Computed values

ordered InAs0.25Sb0.75 (space group No. 115) / PBEsol+D3(BJ) (remark: doubtful: it includes the strain energy of another functional's geometry) / formation energy: -0.02 eV atom⁻¹
Nb3WS4Se4, sheet, +3% uniaxial strain in its plane, at right angles to a shortest lattice vector / r2SCAN meta-GGA (remark: doubtful) / work function Φ: 5.70 eV
LiGaTe2 (space group No. 123) / DFT (PBEsol) / density of states within about 0.4 eV of the Fermi energy: 0.416 states/eV per atom
AlBN2 (space group No. 44), +0.8% uniaxial deformation along [010] / r²SCAN+D3(BJ)-ATM / calculated lowest direct bandgap: 3.313 eV
TaNb2N3 (space group No. 38), -2% uniaxial deformation along [100] / DFT (PBE) / largest N–ligand distance in the first coordination shell: 2.214 angstrom / mean transverse normal strain: 0.431 %
β-K2CO3 / rev-vdW-DF2 (remark: doubtful) / hole effective mass mh* harmonically averaged over directions: 4.373 m_e
TeMoO6 (space group No. 123), pressure: 3 GPa / PET-OMAD-S (machine-learned potential) / atomic volume: 14.0 Å³ per atom
MnFe5 (space group No. 164), (0001) biaxial strain, ε = -0.75% / DFT (PBEsol) / cell length a: 3.904 angstrom / unit-cell parameter c: 4.841 angstrom / density: 8.684 g/cm³ / nearest-neighbor distance averaged over all atoms: 2.393 angstrom / min. Mn–1NN distance: 2.393 angstrom / largest Mn–ligand distance in the first coordination shell: 2.421 angstrom
tetragonal PbTiO3 (space group P4mm) / DFT (PBEsol) / static dielectric constant ε0: 77.6 [experimental value: static permittivity = 200 (ceramic, approximate)]
LiHAs2O6 (space group No. 155) / PBE+D3(BJ) (remark: doubtful) / hole effective mass mh* harmonically averaged over directions: 2.741 m_e
HfS2 (space group No. 14) / DFT (PBE) / density: 6.551 g/cm³ / nearest-neighbor distance averaged over all atoms: 2.540 angstrom / cell length a: 6.135 angstrom / b-axis length: 6.364 angstrom / unit-cell parameter c: 6.390 angstrom / conventional-cell β: 99.60 ° [experimental value: HfS2 (P-3m1): density = 6.03 g/cm³]
alpha-Si3N4, shear strain of +5.4% between the [0001] and [1-100] directions / DFT (PBEsol) / strain energy: 11.62 meV atom⁻¹ / shearing stress: 6.474 GPa
Ga4C (space group P-43m) / DFT-LDA / formation energy: 0.52 eV atom⁻¹
Fe6PtNi (space group No. 123), +2% biaxial strain parallel to (001), zero out-of-plane strain / DFT (PBEsol) / nearest-neighbor distance averaged over all atoms: 2.501 angstrom / min. Fe–1NN distance: 2.478 angstrom / largest Fe–ligand distance in the first coordination shell: 3.107 angstrom
Fe2Co4InAl (space group No. 166) / MACE-MPA-0 (machine-learned potential) / formation energy: -0.13 eV atom⁻¹
sphalerite-type CdTe / HSE06 hybrid DFT / calculated lowest direct bandgap: 1.294 eV [experimental value: band gap = 1.5 eV (sphalerite, at Γ)]
Si5C3Ge2 (space group No. 119) / PET-MAD-S 1.6 (machine-learned potential) / bulk modulus B0: 143 GPa
Ga7AlP2As6 (space group No. 146) / DFT (PBE) / calculated bandgap energy: 0.00 eV
PtNiGeSi (space group Pm) / DFT (PBE) / formation energy: -0.49 eV atom⁻¹
Li2TiTeO6 (space group No. 25) / r2SCAN meta-GGA (remark: doubtful: it includes the strain energy of another functional's geometry) / formation energy: -2.02 eV atom⁻¹
Ti2S2TeSe (space group P3m1) / optB88-vdW / density of states within about 0.4 eV of the Fermi energy: 0.344 states/eV per atom
B1 PbTe / GW (G₀W₀@PBE) / calculated bandgap energy: 1.16 eV [experimental value: band gap = 0.3 eV (rock-salt)]
Zr3GeO8 (space group No. 166) / SevenNet-0 (machine-learned potential) / wavenumber of the lowest-lying optical phonon at the Brillouin zone centre (negative if imaginary): -172.4 cm⁻¹
MgCd2ZnS4 (space group No. 156) / SevenNet-l3i5 (machine-learned potential) / atomic volume: 23.9 Å³ per atom
corundum V2O3 (space group No. 167), (0001) biaxial strain, ε = +1.5% / DFT (PBEsol) / out-of-plane strain normal to (0001): -1.455 %
InGaZnO4 (space group R3m), +2.4% biaxial strain in the (0001) plane / DFT (PBE) / strain energy: 9.933 meV atom⁻¹ / mean in-plane stress σ∥ (positive = tensile): 5.219 GPa
LaAlTa2S8 (space group Cm), -3% biaxial strain in the (001) plane, other dimensions held / DFT (PBE) / nearest-neighbor distance averaged over all atoms: 2.323 angstrom / min. La–1NN distance: 2.847 angstrom / largest La–ligand distance in the first coordination shell: 3.028 angstrom
ZrO2 (space group No. 29), +0.8% uniaxial deformation along [001] / DFT (PBE) (remark: doubtful) / electron effective mass m*: 1.34 m_e
Ca6MgTl (space group R-3m) / r2SCAN meta-GGA / calculated bandgap energy: 0.00 eV
Ca2ZrSnO6 (space group P4/mmm) / SevenNet-0 (machine-learned potential) (remark: without LO-TO splitting) / highest Γ-point phonon frequency: 796 cm⁻¹
W3ZrSe8 (space group No. 187) / GFN1-xTB (tight binding) / wavenumber of the lowest-lying optical phonon at the Brillouin zone centre (negative if imaginary): 12.89 cm⁻¹
AsAl2BN4 (space group Pm) / HSE06 hybrid DFT / calculated lowest direct bandgap: 3.345 eV